Relaxed structures from a DFT study of Au on In's site in InAlP2 (P-4m2)

They can include metastable forms and reference structures, such as a clean host or a free molecule. Learned potentials proposed many of the starting structures, and made any amorphous part.

A periodic cell (Al12AuIn11P24), relaxed in HSE06:
48
Lattice="-4.0164 -8.0328 -5.6938 4.0164 -8.0328 5.6938 -8.0328 4.0164 5.6938" pbc="T T T"
Au -4.013 -8.027 -5.689
Al -2.007 -10.027 -2.828
Al -6.03 -6.033 -2.832
Al -2.01 -6.032 -2.827
P -1.994 -12.059 -1.55
P -6.032 -8.027 -1.527
P -2.002 -8.031 -1.523
P -6.071 -4.02 -1.532
P -2.022 -4.008 -1.541
In -3.998 -12.053 0.001
In -4.018 -8.036 0.014
In 0.008 -8.035 0.015
In -8.139 -4.016 -0.017
In -4.038 -4.011 0.007
In -0.009 -3.926 0.009
P 0.007 -10.081 1.541
P -8.049 -6.014 1.543
P 0.016 -5.989 1.54
P -8.053 -2.01 1.534
P -4.013 -2 1.549
P -0.001 -14.164 1.574
P -4.006 -10.049 1.556
P -4.017 -6.024 1.554
P 0 -1.893 1.572
Al -6.041 -10.05 2.823
Al -6.034 -6.024 2.843
Al -1.993 -6.022 2.843
Al -6.04 -2.003 2.832
Al -1.996 -10.052 2.854
Al -2.008 -1.991 2.862
P -6.153 -12.059 4.106
P -6.021 -8.046 4.129
P -1.95 -8.034 4.141
P 2.134 -8.039 4.115
P -6.035 -4.011 4.135
P -1.989 -4.016 4.14
P -6.052 0.009 4.131
In -8.016 -8.122 5.698
In -3.992 -8.047 5.661
In 0.104 -8.037 5.679
In -4.013 -4.017 5.668
In -4.043 0.018 5.682
P -4.018 -6.038 7.197
P 0.008 -6.033 7.234
P -4.016 -2.002 7.202
Al -6.002 -6.036 8.523
Al -2.028 -6.029 8.507
Al -5.996 -2.007 8.524

A periodic cell (Al12AuIn11P24, charge -1, net moment 1 μB), relaxed in HSE06:
48
Lattice="-4.0164 -8.0328 -5.6938 4.0164 -8.0328 5.6938 -8.0328 4.0164 5.6938" pbc="T T T"
Al -5.998 -6.048 -2.864
Al -2.027 -10.029 -2.847
P -2.001 -12.072 -1.569
P -6.017 -4.031 -1.558
P -2.003 -4.001 -1.553
P -6.041 -8.034 -1.531
P -1.995 -8.027 -1.538
In -8.087 -4.002 -0.058
In -4.013 -8.03 -0.005
In 0.003 -8.035 0.018
In -4.014 -4.008 -0.002
In -0.009 -3.907 0.021
P 0 -10.094 1.513
P -4.006 -10.043 1.527
P -8.049 -5.993 1.537
P -4.024 -6.022 1.548
P 0.003 -5.986 1.534
P -8.033 -2.01 1.535
P -4.024 -1.994 1.546
P 0.032 -14.191 1.553
P -0.027 -1.881 1.579
Al -6.011 -10.069 2.841
Al -1.999 -10.058 2.832
Al 1.998 -10.016 2.845
Al -6.043 -6.019 2.845
Al -2.005 -6.034 2.844
Al -10.037 -2.007 2.85
Al -6.035 -1.985 2.844
Al 2.012 -6.079 2.861
Al -2.016 -2.006 2.858
P -6.028 -8.04 4.129
P -2.002 -8.047 4.135
P -6.033 -4.004 4.141
P -2.005 -4.028 4.149
P -6.041 0.033 4.143
P -6.089 -12.021 4.15
P 2.077 -8.061 4.156
In 0.063 -8.039 5.646
In -8.03 -8.147 5.693
In -4.014 -8.029 5.683
In -4.018 -4.016 5.696
In 0.021 -4.037 5.691
In -4.039 0.014 5.705
Au -8.023 3.993 5.688
P -4.016 -6.025 7.235
P 0.012 -6.048 7.23
P -4.017 -2.006 7.235
Al -2.001 -5.968 8.546

A periodic cell (Al12AuIn11P24, charge -2), relaxed in HSE06:
48
Lattice="-4.0164 -8.0328 -5.6938 4.0164 -8.0328 5.6938 -8.0328 4.0164 5.6938" pbc="T T T"
Al -2.043 -10.059 -2.851
Al -5.955 -6.004 -2.864
Al -2.043 -6 -2.857
P -1.99 -8.026 -1.556
P -1.97 -12.069 -1.539
P -6.013 -8.026 -1.549
P -6.015 -4.007 -1.522
P -1.967 -3.995 -1.536
In -3.979 -12.067 0.01
In -8.023 -8.031 0.005
In -3.996 -8.033 -0.009
In -0.003 -8.032 0.018
Au -12.015 -4.019 0.008
In -8.092 -4.009 -0.038
In -3.985 -3.997 0
In 0.012 -12.128 0.061
In 0.012 -3.931 0.064
P 0.02 -14.137 1.541
P 0.015 -10.052 1.544
P -3.999 -10.035 1.546
P 0.007 -6.011 1.544
P 0.018 -1.923 1.549
P -8.037 -6.013 1.551
P -4.011 -6.021 1.552
P -8.031 -2.014 1.559
P -3.993 -1.992 1.561
Al -1.943 -2.014 2.836
Al -6.008 -10.096 2.876
Al -1.986 -10.042 2.854
Al 2.011 -9.987 2.888
Al 2.006 -6.076 2.885
Al -6.03 -6.033 2.854
Al -1.992 -6.032 2.857
Al -6.014 -1.995 2.851
P -6.031 -8.047 4.147
P -6.086 -12.056 4.166
P -1.998 -8.036 4.164
P 2.112 -8.031 4.178
P -6.018 -4.015 4.155
P -1.996 -4.025 4.165
P -6.028 0.013 4.155
In -4.017 -8.034 5.704
In 0.097 -8.032 5.652
In -4.002 -4.024 5.718
P 0.033 -6.049 7.245
P -4.006 -6.033 7.261
P -4.011 -2.006 7.253
Al -1.975 -5.98 8.564

A periodic cell (Al12AuIn11P24), relaxed in HSE06:
48
Lattice="-4.0164 -8.0328 -5.6938 4.0164 -8.0328 5.6938 -8.0328 4.0164 5.6938" pbc="T T T"
Al -2.055 -10.002 -2.85
Al -5.982 -6.091 -2.876
P -2.006 -12.073 -1.578
P -6.039 -4.06 -1.577
P -6.046 -8.045 -1.518
P -1.996 -8.025 -1.524
P -2.02 -4.022 -1.527
In -8.071 -7.988 0.006
In -4.016 -8.024 0
In 0.008 -8.043 0.021
In -8.109 -3.987 -0.049
In -4.046 -4.018 0.006
In -0.023 -3.915 0.034
P 0.118 -14.21 1.542
P -0.002 -10.117 1.502
P -3.985 -10.045 1.519
P -8.075 -5.975 1.541
P -8.022 -1.994 1.524
P -4.021 -6.023 1.555
P 0.031 -6.001 1.565
P -4.049 -2.008 1.556
P -0.126 -1.871 1.596
Al -1.99 -10.075 2.832
Al -5.999 -9.984 2.788
Al -6.047 -5.985 2.837
Al -1.996 -6.045 2.848
Al -9.986 -2.007 2.876
Al -6.048 -1.963 2.854
Al -2.083 -2.031 2.905
P -6.137 -11.918 4.124
P -1.957 -8.062 4.133
P 2.127 -8.146 4.145
P -6.009 -8.001 4.116
P -6.037 -3.982 4.142
P -2.006 -4.053 4.164
P -6.061 0.062 4.152
In -8.008 -8.15 5.662
In 0.088 -8.056 5.678
In -3.986 -8.023 5.664
In -4.026 -4.014 5.69
In 0.024 -4.04 5.691
Au -8.006 3.971 5.694
P -4.021 -6.026 7.221
P 0.011 -6.041 7.244
P -4.006 -1.988 7.209
Al -6.037 -6.074 8.506
Al -2.037 -5.95 8.549
Al -5.968 -2.067 8.559

A periodic cell (Al12AuIn11P24, charge +2), relaxed in DD-RSH-CAM:
48
Lattice="-4.0164 -8.0328 -5.6938 4.0164 -8.0328 5.6938 -8.0328 4.0164 5.6938" pbc="T T T"
P -4.025 -6.176 -4.082
Al -6.086 -6.053 -2.794
P -2.002 -12.045 -1.55
P -6.035 -8.027 -1.509
P -2.01 -8.033 -1.483
P -6.102 -4.029 -1.534
P -2.063 -4.026 -1.543
Au -0.003 -16.052 0.008
In -4.004 -12.041 0.005
In -4.032 -8.041 0.049
In -8.166 -4.021 0.019
In -4.068 -4.025 0.031
P -8.048 -6.024 1.55
P -8.059 -2.003 1.531
P -4.026 -2.001 1.547
P -4.005 -10.065 1.586
P 0.013 -10.098 1.568
P -4.006 -6.028 1.576
P 0.039 -5.974 1.553
P -0.002 -1.847 1.602
Al -6.059 -10.009 2.799
Al -6.024 -6.015 2.841
Al -1.978 -6.003 2.84
Al -6.049 -2.013 2.83
Al -1.998 -10.06 2.867
Al -9.996 -5.977 2.895
Al -10.003 -2.048 2.898
Al -2.058 -1.964 2.887
P -6.215 -12.067 4.067
P -5.999 -8.039 4.122
P -1.901 -8.028 4.116
P 2.183 -8.043 4.079
P -6.034 -4.011 4.12
P -1.966 -3.999 4.118
P -6.056 0.001 4.116
In -3.958 -8.058 5.642
In -4.009 -4.009 5.633
In -7.999 -8.127 5.664
In 0.123 -8.034 5.709
In -8.004 -4.022 5.703
In -4.058 0.027 5.676
In -8.048 0.099 5.663
P -4.02 -6.037 7.157
P -0.006 -6.018 7.241
P -4.004 -2.001 7.178
Al -5.969 -6.093 8.49
Al -2.064 -6.073 8.471
Al -5.953 -1.957 8.493

A periodic cell (Al12AuIn11P24, charge +1, net moment 1 μB), relaxed in DD-RSH-CAM with forces of up to 0.11 eV/Å left:
48
Lattice="-4.0164 -8.0328 -5.6938 4.0164 -8.0328 5.6938 -8.0328 4.0164 5.6938" pbc="T T T"
P -3.986 -6.184 -4.096
Al -1.985 -10 -2.814
Al -6.054 -6.069 -2.824
P -2.009 -12.061 -1.569
P -6.063 -4.041 -1.556
P -2.048 -4.018 -1.552
P -6.043 -8.033 -1.509
P -1.999 -8.029 -1.501
In -4 -12.054 0.003
In -4.023 -8.033 0.028
In -8.129 -4.007 -0.02
In -4.055 -4.019 0.018
In -0.02 -3.908 -0.019
Au 0.003 -0.019 0.014
P 0.007 -10.114 1.537
P -8.05 -5.999 1.548
P -8.039 -2.002 1.53
P -3.999 -10.055 1.556
P -4.016 -6.025 1.567
P 0.024 -5.974 1.553
P -4.034 -2 1.554
P -0.038 -1.854 1.621
Al -1.997 -10.068 2.848
Al -6.03 -10.018 2.802
Al -6.033 -6.005 2.844
Al -1.994 -6.023 2.844
Al -6.047 -1.991 2.841
Al -9.993 -2.036 2.884
Al -2.067 -1.987 2.894
P -6.154 -12.016 4.1
P 2.131 -8.07 4.11
P -6.004 -8.031 4.116
P -1.935 -8.045 4.118
P -6.033 -3.998 4.13
P -1.982 -4.02 4.132
P -6.054 0.031 4.127
In -8.007 -8.147 5.653
In -3.973 -8.042 5.652
In 0.094 -8.041 5.688
In -8.009 -4.023 5.71
In -4.013 -4.01 5.662
In -4.058 0.033 5.693
P -4.016 -6.031 7.19
P 0.002 -6.031 7.236
P -4.006 -1.997 7.201
Al -5.997 -6.065 8.498
Al -2.041 -6.014 8.503
Al -5.973 -2.007 8.514

A periodic cell (Al12AuIn11P24, net moment 2 μB), relaxed in DD-RSH-CAM:
48
Lattice="-4.0164 -8.0328 -5.6938 4.0164 -8.0328 5.6938 -8.0328 4.0164 5.6938" pbc="T T T"
Al -2.007 -10.027 -2.826
Al -6.031 -6.031 -2.829
Al -2.01 -6.031 -2.825
P -1.993 -12.059 -1.556
P -6.033 -8.026 -1.533
P -2.001 -8.03 -1.528
P -6.073 -4.019 -1.535
P -2.022 -4.008 -1.546
In -3.997 -12.053 0.002
In -4.018 -8.036 0.013
In 0.009 -8.035 0.015
Au -12.044 -4.011 0.005
In -8.143 -4.016 -0.016
In -4.039 -4.011 0.007
In -0.009 -3.924 0.009
P 0.006 -10.082 1.546
P -8.049 -6.014 1.549
P 0.015 -5.988 1.544
P -8.054 -2.009 1.54
P -0.002 -14.162 1.585
P -4.005 -10.049 1.561
P -4.016 -6.024 1.56
P -4.014 -2 1.555
P 0 -1.896 1.583
Al -6.04 -10.049 2.822
Al -6.034 -6.023 2.843
Al -1.993 -6.022 2.843
Al -6.04 -2.003 2.832
Al -1.996 -10.052 2.855
Al -2.009 -1.992 2.864
P -6.151 -12.059 4.094
P -6.021 -8.045 4.122
P -1.947 -8.034 4.135
P 2.131 -8.039 4.104
P -6.034 -4.011 4.129
P -1.989 -4.017 4.135
P -6.052 0.008 4.124
In -8.016 -8.125 5.697
In -3.991 -8.048 5.66
In 0.107 -8.038 5.679
In -4.014 -4.017 5.668
In -4.044 0.019 5.681
P -4.019 -6.039 7.201
P 0.009 -6.034 7.24
P -4.016 -2.001 7.207
Al -6.002 -6.037 8.521
Al -2.027 -6.03 8.505
Al -5.996 -2.006 8.523

A periodic cell (Al12AuIn11P24, charge -1, net moment 1 μB), relaxed in DD-RSH-CAM:
48
Lattice="-4.0164 -8.0328 -5.6938 4.0164 -8.0328 5.6938 -8.0328 4.0164 5.6938" pbc="T T T"
Al -6.001 -6.046 -2.86
Al -2.024 -10.03 -2.843
P -2.002 -12.074 -1.576
P -6.017 -4.029 -1.562
P -2.004 -3.998 -1.561
P -6.042 -8.033 -1.535
P -1.994 -8.027 -1.543
In -8.088 -4.002 -0.061
In -4.013 -8.03 -0.006
In 0.004 -8.035 0.018
In -4.013 -4.007 -0.002
In -0.009 -3.906 0.017
P -0.002 -10.097 1.516
P -4.005 -10.042 1.53
P -8.049 -5.992 1.542
P 0 -5.983 1.537
P -8.033 -2.011 1.54
P 0.03 -14.186 1.566
P -4.025 -6.022 1.554
P -4.024 -1.993 1.552
P -0.026 -1.887 1.592
Al -6.009 -10.07 2.84
Al -1.999 -10.058 2.832
Al 1.996 -10.014 2.844
Al -6.043 -6.018 2.846
Al -2.005 -6.034 2.844
Al -6.035 -1.985 2.844
Al 2.01 -6.079 2.858
Al -10.035 -2.006 2.852
Al -2.018 -2.007 2.862
P -6.09 -12.022 4.141
P 2.079 -8.06 4.147
P -6.028 -8.04 4.121
P -2.002 -8.047 4.13
P -6.032 -4.003 4.136
P -2.006 -4.029 4.145
P -6.04 0.034 4.135
In 0.065 -8.039 5.643
In -8.03 -8.148 5.69
In -4.015 -8.029 5.683
In -4.018 -4.017 5.697
In 0.021 -4.037 5.691
In -4.04 0.014 5.705
Au -8.022 3.992 5.696
P 0.013 -6.05 7.233
P -4.017 -6.026 7.241
P -4.016 -2.005 7.241
Al -1.999 -5.968 8.544

A periodic cell (Al12AuIn11P24, charge -2), relaxed in DD-RSH-CAM:
48
Lattice="-4.0164 -8.0328 -5.6938 4.0164 -8.0328 5.6938 -8.0328 4.0164 5.6938" pbc="T T T"
Al -5.956 -6.002 -2.86
Al -2.043 -5.997 -2.853
Al -2.043 -10.061 -2.847
P -6.014 -8.025 -1.555
P -1.989 -8.026 -1.563
P -1.968 -12.072 -1.543
P -6.016 -4.004 -1.525
P -1.965 -3.992 -1.541
In -3.978 -12.067 0.01
In -8.024 -8.03 0.005
In -3.995 -8.032 -0.011
In -0.003 -8.032 0.016
Au -12.012 -4.019 0.009
In -8.094 -4.008 -0.038
In -3.984 -3.996 0
In 0.012 -12.129 0.062
In 0.012 -3.93 0.065
P 0.013 -10.052 1.548
P -3.998 -10.034 1.549
P 0.004 -6.01 1.547
P 0.02 -14.135 1.552
P -8.039 -6.012 1.557
P -4.012 -6.022 1.558
P -8.032 -2.014 1.565
P -3.993 -1.991 1.567
P 0.017 -1.925 1.56
Al -1.944 -2.017 2.84
Al -6.006 -10.095 2.873
Al -1.986 -10.041 2.854
Al 2.008 -9.988 2.885
Al 2.003 -6.076 2.882
Al -6.031 -6.033 2.854
Al -1.993 -6.033 2.857
Al -6.014 -1.995 2.851
P -6.031 -8.048 4.141
P -6.017 -4.014 4.149
P -6.028 0.014 4.148
P -6.083 -12.056 4.154
P -1.998 -8.036 4.16
P 2.111 -8.031 4.167
P -1.998 -4.027 4.162
In -4.018 -8.035 5.704
In 0.098 -8.033 5.65
In -4.003 -4.025 5.72
P 0.036 -6.051 7.249
P -4.007 -6.035 7.267
P -4.012 -2.005 7.259
Al -1.972 -5.981 8.56

A periodic cell (Al12AuIn11P24), relaxed in DD-RSH-CAM:
48
Lattice="-4.0164 -8.0328 -5.6938 4.0164 -8.0328 5.6938 -8.0328 4.0164 5.6938" pbc="T T T"
P -3.901 -6.174 -4.141
Al -5.984 -6.091 -2.874
Al -2.053 -10.002 -2.848
P -2.007 -12.074 -1.585
P -6.04 -4.06 -1.582
P -6.047 -8.046 -1.524
P -1.995 -8.024 -1.529
P -2.021 -4.021 -1.534
In -8.072 -7.987 0.005
In -4.016 -8.024 -0.001
In 0.009 -8.043 0.021
In -8.111 -3.988 -0.05
In -4.046 -4.018 0.006
In -0.022 -3.914 0.032
P -0.003 -10.12 1.505
P -3.984 -10.044 1.523
P -8.074 -5.974 1.547
P -8.023 -1.995 1.529
P -4.021 -6.024 1.561
P 0.031 -6 1.57
P -4.05 -2.007 1.562
P -0.125 -1.877 1.609
Al -1.99 -10.076 2.832
Al -5.997 -9.984 2.788
Al -6.047 -5.983 2.837
Al -1.996 -6.046 2.848
Al -9.985 -2.007 2.877
Al -6.049 -1.963 2.854
Al -2.084 -2.033 2.908
P -6.136 -11.919 4.114
P -1.955 -8.063 4.127
P 2.127 -8.143 4.136
P -6.008 -8 4.109
P -6.037 -3.98 4.137
P -6.061 0.063 4.145
P -2.006 -4.054 4.16
In -8.009 -8.152 5.659
In 0.091 -8.055 5.678
In -3.985 -8.023 5.663
In -4.026 -4.015 5.692
In 0.025 -4.04 5.691
Au -8.003 3.968 5.699
P -4.022 -6.027 7.227
P 0.011 -6.041 7.249
P -4.005 -1.987 7.214
Al -6.039 -6.073 8.506
Al -2.037 -5.949 8.547
Al -5.968 -2.067 8.557

A periodic cell (Al12AuIn11P24), relaxed in DD-RSH-CAM:
48
Lattice="-4.0164 -8.0328 -5.6938 4.0164 -8.0328 5.6938 -8.0328 4.0164 5.6938" pbc="T T T"
Al -2.023 -10.021 -2.826
Al -6.019 -6.054 -2.841
Al -2.004 -6.036 -2.829
P -1.99 -12.064 -1.557
P -6.068 -4.033 -1.551
P -6.046 -8.036 -1.529
P -2.004 -8.031 -1.523
P -2.031 -4.022 -1.543
In -3.996 -12.064 -0.004
In -4.024 -8.03 0.01
In 0.009 -8.041 0.019
In -8.131 -3.998 -0.018
In -4.048 -4.014 0.012
In -0.018 -3.94 0.018
P -3.999 -10.053 1.548
P 0.017 -10.091 1.542
P -8.049 -1.991 1.541
P 0.023 -14.169 1.564
P -8.065 -5.995 1.553
P -4.018 -6.023 1.566
P 0.016 -6.005 1.558
P -4.025 -2.002 1.567
P -0.036 -1.916 1.594
Al -1.99 -10.068 2.836
Al -6.026 -10.02 2.806
Al -6.041 -5.998 2.84
Al -1.994 -6.032 2.848
Al -6.047 -1.981 2.839
Al -2.029 -2.009 2.878
P -6.138 -12.015 4.084
P -1.94 -8.053 4.122
P 2.131 -8.062 4.108
P -6.009 -8.022 4.108
P -6.036 -3.993 4.131
P -1.998 -4.03 4.143
P -6.056 0.034 4.133
In -8.003 -8.126 5.682
In -3.981 -8.034 5.653
In 0.102 -8.046 5.685
In -4.02 -4.006 5.678
In -4.052 0.038 5.692
Au -8.002 3.973 5.698
P -4.017 -6.03 7.201
P 0.014 -6.036 7.241
P -4.016 -1.985 7.211
Al -6.002 -6.051 8.525
Al -2.03 -6.007 8.51
Al -5.989 -2.016 8.532
